Calculated properties

* TiIrZn (space group P-3m1): r2SCAN meta-GGA total magnetic moment per atom 0.0 μ_B/atom
* Zr₆FeSn₂ (space group P6̄2m, hexagonal): r2SCAN meta-GGA total magnetic moment per atom 0.0 μ_B/atom
* ScHf₆N₈ (space group Fm3̄m, cubic): revTPSS total magnetic moment per atom 0.0 μ_B/atom
* GdNbO4 (space group I41/a): r2SCAN meta-GGA total magnetic moment per atom 0.0 μ_B/atom
* SrZn₄Ge₃ (space group P4/mmm, tetragonal): r2SCAN meta-GGA total magnetic moment per atom 0.0 μ_B/atom
* Ti₃Al₇ (space group I4₁/amd, tetragonal): r2SCAN meta-GGA total magnetic moment per atom 0.0 μ_B/atom
* La₆As₅Se (space group C2/m, monoclinic): DFT (PBEsol) total magnetic moment per atom 0.0 μ_B/atom
* Al26BP27 (space group F-43m): B3LYP total magnetic moment per atom 0.0 μ_B/atom
* Ti₇RuV₁₆O₃₂ (space group I222, orthorhombic): HSE06 hybrid DFT (remark: the magnetic order is undecided) total magnetic moment per atom 0.1 μ_B/atom
* Ga₂GeSe (space group I4̄2d, tetragonal): r²SCAN+rVV10 total magnetic moment per atom 0.0 μ_B/atom
* Sm₂Pt₉Al₃ (space group C2/c, monoclinic): r2SCAN meta-GGA (remark: 4f moments left out) total magnetic moment per atom 0.0 μ_B/atom
* Sc₇Mo₁₂TcO₄₈ (space group P1, triclinic): r2SCAN meta-GGA (remark: the magnetic order is undecided) total magnetic moment per atom 0.0 μ_B/atom
* TaV2C (space group C2221): r2SCAN meta-GGA total magnetic moment per atom 0.0 μ_B/atom
* Sr₅Hg₃ (space group I4/mcm, tetragonal): r2SCAN meta-GGA total magnetic moment per atom 0.0 μ_B/atom
* BaSiO₃ (barium metasilicate) (space group P1̄, triclinic): r2SCAN meta-GGA total magnetic moment per atom 0.0 μ_B/atom
* Cu2HgSiSe3S (space group Pmn21): r²SCAN+rVV10 total magnetic moment per atom 0.0 μ_B/atom